Simulation summary

compound & symmetry & method & theoretical bandgap energy [eV] \\
\hline
RbPt3In5Ga & R-3m & HSE06 & 0.00 \\